Calculated properties

Q: What does rev-vdW-DF2 give for the band of the W-O stretch of O bonded to Ru and W (one mode per cell) at the reacting site after the step WF6 → WF5* + F* on Ru(0001) with 0.25 ML of O in hcp hollows, (2×2) (1.0 nm² surface cell) (remark: such values missed their lab check in r2SCAN+rVV10; the product may have lower forms)?
A: The ω_harm is 842 1/cm.

Task: estimate the result of a mean-field microkinetic model on RPBE//rev-vdW-DF2 (worse than guessing on published processes) for the TiN film grown by thermal ALD from sequential Ti(C6H6)2 and NH3 exposures, in that order, on N/Ti-terminated TiN(100) (doses: 10 Pa for 2 s then 100 Pa for 10 s, with 5 s purges) (remark: this model missed its lab check; the model lacks some of a nitride's states, so a lack of growth may be false; growth from the precursor alone may be false; the model has no sink for the precursor's carbon, so any that stays limits growth; no growth of TiN; that may be false, as this functional puts deposition too far uphill).
Answer: net number of N atoms deposited per unit area per cycle at 400 °C 0.00 atoms/nm² and net number of Ti atoms deposited per unit area per cycle at 400 °C 0.00 atoms/nm²

Task: estimate the r2SCAN+rVV10 result for wurtzite ZnO with Be on 25% of the cation sites ((0001) film at +2% biaxial strain, one quasi-random Zn36Be12O48 cell, lowest unconstrained path found for polarization reversal in 48 formula units).
Answer: volume per cation at the transition state 21.04 Å³, c/a ratio in the transition-state geometry 1.554 and calculated band-gap energy (at the transition state) 2.08 eV

Task: estimate the r2SCAN-D4/SMD//B3LYP-D4 result for the aqueous cleavage of the Si-Br bond of Si(SiH3)3-Br (a cluster model of silicon after a halogen's etch) by HO2⁻ (keeping its O-O bond) (associative pathway, 3 additional explicit waters, etchant concentration 1 mol/L) (remark: this method missed its lab check).
Answer: relative Gibbs energy of the intermediate adduct (25 °C, separated reactants taken as zero) -55.7 kJ mol⁻¹

Q: What does r2SCAN meta-GGA give for the (10-10) surface of Ni2Al3 (P-3m1) (D513 structure, 17.3 Å slab, cut between atomic planes 1.16 Å apart, with Al outermost on one side and Ni and Al on the other, reconstructed in a cell of 6.30 × 6.30 Å at 101°, on the side cut with Ni and Al outermost, for the Ni atom 0.08 Å below the outermost atom)?
A: The net Bader charge is -2.15 e and the minimum Ni-Al distance is 2.303 Å.

Task: estimate the HSE06-D3(BJ)//r2SCAN+rVV10 result for the reaction H2(g) + Cl* → H* + HCl(g) (exchange with a surface group; the molecule's H atom bonds to the surface group's Cl atom, and the rest of the molecule stays on the surface) at a surface Ga atom on otherwise clean GaAs(001)-c(4×4)α (a neighbouring As bears H, the dimer is the middle one of its block, 1.28 nm² cell) (remark: not checked against measurements).
Answer: binding energy before reaction (negative if bound) -0.11 eV, reaction energy after desorption of the gaseous product, relative to the separated reactants 1.03 eV, reaction energy from separated reactants to adsorbed products, before desorption 0.82 eV and desorption energy E_des (gaseous product) 0.21 eV

Q: What does HSE06 on r2SCAN geometries give for 4H-SiC (P63mc) with V on 2.78% of the Si sites (1.3×10²¹ cm⁻³) (periodic array of neutral dopants, site beside 4 C (quasi-cubic), at the undoped r2SCAN lattice, site symmetry m, no spin-orbit coupling) (remark: not checked against measurements; another form is close in energy, and other methods may prefer it; one dopant per cell can't show mixed charge states)?
A: The number of free charge carriers in the host bands per impurity atom is 0.00.

Q: What does ωB97M-V/C-PCM//B3LYP-D4 give for the oxidation of the Ge–Si bond in the SiGe cluster model GeH(SiH3)2-SiH3 by ClO⁻ in water (3 more waters included explicitly, 1 mol dm⁻³ etchant, oxidation proceeds stepwise) (remark: this method missed its lab check; the change with temperature is unreliable; only the oxidant's O transfer was searched, and its Cl transfer may be much faster; ωB97M-V's barriers for Ge and SiGe are far above those from measured etch rates)?
A: The base-10 logarithm of the per-bond Eyring rate in s⁻¹ at 80 °C and an etchant concentration of 1 mol L⁻¹ is 3.8.

Q: What does PBEsol ΔSCF on HSE06 geometries give for an O atom (bonded to 3 Al at 1.76 to 1.81 Å; 3.2 Å from the defect's centre; 0.3 Å into the amorphous Al2O3 from the interface) at interstitial H (charge +1; 1.5 Å into the amorphous SiO2 from the interface) in a stack of Al2O3 on SiO2 (both amorphous) (remark: atoms' shifts narrowly missed their lab check; one small model of the interface; includes a wider rearrangement of the stack)?
A: The O 1s final-state shift, referenced to the mean peak position in the interior of the pristine amorphous Al2O3 is 0.27 eV.

Task: estimate the r2SCAN+rVV10 result for AlN(0001), with OH on three in four of the top Al atoms and H2O on the rest, after replacing 9.0 OH per nm² by Br (1.00 nm² cell) (remark: a rebuilt layer, which a real surface needn't reach; the polar slab has an unscreened field; the starting surface has a lower form).
Answer: average Bader charge before modification on lifted surface Al bonded to 2 added Br 2.52 e and mean Bader charge after the modification, lifted surface Al bonded to 2 Br of the added atoms 2.49 e

Q: What does HSE06 hybrid DFT give for a defect pair of W on the Hf site and N on the O site in ordered Hf0.5Zr0.5O2 (Pc) (atomically ordered alloy, global-minimum geometry for each charge state q) (remark: not checked against measurements)?
A: The (+/0) donor level above the valence band is 3.68 eV, the d(ET − EV)/dp, +1/0 level is 28 meV/GPa and the ∂(E_CBM − ε(+1/0))/∂P is -17 meV/GPa.

Q: What does HSE06-D3(BJ)//r2SCAN+rVV10 give for the reaction Si-H* + ZrI4 → Si-ZrI3* + HI (ligand exchange on a hydrogen-ended surface) on Si(100)-(2×1), with one H on each dimer atom (1.18 nm² cell) (remark: not checked against measurements)?
A: The barrier height ΔE‡ referenced to the adsorbed reactant state is 1.49 eV, the transition-state energy relative to the separated reactants is 0.66 eV, the transition-state energy relative to the adsorbed products is 0.09 eV and the overall barrier for reaction and desorption, taken as the largest uphill energy difference from any earlier to any later state is 1.66 eV.

Q: What does r2SCAN on HSE06 geometries give for Al on Zr's site next to Ta on Zr's site in monoclinic ZrO2 (P21/c) (charge -1, spin 1/2, about C1 symmetry, nucleus: Al with 6 O at 1.86 to 2.12 Å, part of the defect, 3.77 Å from the atom with the most spin)?
A: The ²⁷Al quadrupolar coupling constant is -3.05 MHz and the Voronoi atomic spin population ρ is 0.000 electrons.

Task: estimate the HSE06 on r2SCAN+rVV10 geometries result for a bilayer of GaSe-type GaInS2 (S-In-Ga-S from the bottom) on SnS2 in AbC AccA stacking (sites lettered from the bottom, anions in capitals, strained to a common lattice) (remark: not checked against measurements).
Answer: highest valence-band energy minus the top-side vacuum energy, at 0.28 of the way from the Γ point to the K point -6.618 eV, layer 1 contribution to the VBM (layers counted from the bottom) 14 %, layer 2 contribution to the VBM (layers counted from the bottom) 86 %, conduction band minimum at M relative to the top vacuum level -4.538 eV, layer 1 character of the conduction-band minimum (bottom layer = 1) 97 % and layer 2 character of the conduction-band minimum (bottom layer = 1) 3 %

Task: estimate the r2SCAN meta-GGA result for GaAlAs2 (space group P-4m2) with 12.5% of the Al atoms replaced by Be (1.4×10²¹ cm⁻³) (ordered alloy host, periodically repeated neutral impurities of -42m point symmetry, r2SCAN lattice of the dopant-free host) (remark: not checked against measurements).
Answer: average Be nearest-neighbor distance 2.304 Å, deviation of the beryllium position from the ideal site 0.00 Å and mean NN distance dNN of the replaced atom (undoped host) 2.454 Å

Task: estimate the HSE06 ΔSCF result for an added N atom (bonded to 4 In at 2.09 to 2.17 Å; 6.8 Å into the amorphous In3GaZn2O8 from the interface) at an O vacancy with added N (charge -1; 6.8 Å into the amorphous In3GaZn2O8 from the interface) in a stack of Al2O3 on In3GaZn2O8 (both amorphous) (remark: atoms' shifts narrowly missed their lab check; one small model of the interface; includes a wider rearrangement of the stack).
Answer: N 1s core-electron binding energy (CEBE) relative to Ev of amorphous In3GaZn2O8, after one-point calibration to experiment 393.67 eV

Q: What does DD-r2SCAN give for N on the O site in alpha-Al2O3 (net spin moment: 1 μB for charge 0, 0 μB for charge -1) (remark: such values missed their lab check)?
A: The spectral width of the emission at T = 0 K (e⁻ capture, initial q = 0) is 0.82 eV and the emission linewidth at 0 K for hole capture by the -1 charge state is 0.82 eV.

Q: What does r2SCAN meta-GGA give for the recoil ejection of HfS3 from the surface of S-substituted monoclinic HfO2(-111) (5.3 S/nm² on O sites, starting from the bare surface) (outward normal recoil on the HfS3 moiety as a whole, bridging ligands shared with neighbours included, surface coordination 3 Hf-O/5 S-Hf, Hf 1.44 Å down from the highest atom, 1.31 nm² surface cell, 0 K)?
A: The pre-recoil average Bader net charge of the oxygen atoms bonded to it is -1.31 e.

Task: estimate the r2SCAN+rVV10//rev-vdW-DF2 result for the N2(a) → 2 N(a) step on a NiAl(100) slab with Al termination (remark: not checked against measurements).
Answer: reaction energy with each species adsorbed separately -2.23 eV

Q: What does rev-vdW-DF2 on r2SCAN+rVV10 geometries give for one triplet O2 molecule in BSG oxide with a 4:15 B-to-Si atomic ratio (simulation cell Si30B8O72) (remark: not checked against measurements; the glass is a bond-switching model; the search can miss sites where the gas takes an electron or reacts)?
A: The solution energy at the most stable site (relative to the free gas, negative if bound, median of 5 cells) is -0.27 eV.

Task: estimate the HSE06 ΔSCF on r2SCAN geometries result for an O atom (of a hydroxyl; neighbours In at 2.22 Å (which has 6 O), In at 2.24 Å (4 O), In at 2.46 Å (6 O); H at 1.004 Å; 1.0 Å from the defect) at interstitial H (charge -1; as a hydroxyl; nearest metals In at 2.5 Å, In at 2.6 Å, In at 2.7 Å, In at 2.8 Å and In at 2.9 Å) in amorphous-phase In2O3 (remark: a learned potential made the glass; it may ionize in a larger cell; metals trap two of the electrons, and in HSE06 such forms are almost never as stable as charge +1; includes a lasting rearrangement of the glass; without the cell's charged background, about 0.2 eV higher per unit of positive charge).
Answer: ΔEB(O 1s) with respect to the pristine-film O average 1.42 eV

Q: What does LAK ΔSCF on r2SCAN geometries give for a Ga atom (neighbours O at 1.77, 1.83, 1.86 and 1.88 Å; nearest metal Ga at 3.03 Å; 2.3 Å from the defect) at interstitial H (charge +1; as a hydroxyl; nearest metals Ga at 2.3 Å, Zn at 2.5 Å, In at 2.6 Å, Ga at 3.0 Å and In at 3.2 Å) in amorphous phase of In-Ga-Zn-O with 2:3:1 cation stoichiometry (remark: not checked against measurements; a learned potential made the glass; without the cell's charged background, about 0.2 eV higher per unit of positive charge)?
A: The ΔEB(Ga 2p) with respect to the pristine-film Ga average is 0.07 eV.

Task: estimate the r2SCAN with a full core hole result for an O atom (neighbours Zn at 1.89 Å (which has 3 O), Zn at 1.99 Å (4 O), In at 2.16 Å (4 O), In at 2.28 Å (6 O); 2.69 Å from the defect) at an O vacancy (charge 0; the missing O was bonded to 2 In and 2 Zn; nearest metals Zn at 1.6 Å, In at 1.9 Å, In at 2.2 Å, Zn at 2.4 Å and In at 3.5 Å) in amorphous In-Ga-Zn oxide (In:Ga:Zn = 2:1:1) (remark: such values missed their lab check; a learned potential made the glass).
Answer: O K-edge XAS onset shift vs. the same atom in the defect-free structure -0.70 eV and O K-edge XANES centroid shift (same atom, with defect minus without) -0.11 eV

Q: What does r2SCAN+rVV10//rev-vdW-DF2 give for splitting of CCHCHCHC* into CHCHC* and CHC* on the (211) face of rhodium with preadsorbed oxygen at 5.6 × 10¹⁴ cm⁻² (supercell area of 1.07 nm²) (remark: not checked against measurements; the layer rearranges into a higher form than its reference, and a lower one may exist; the search may have missed a lower arrangement of the layer; the slab's lower magnetic state isn't used)?
A: The reaction energy with each species adsorbed separately is 0.75 eV.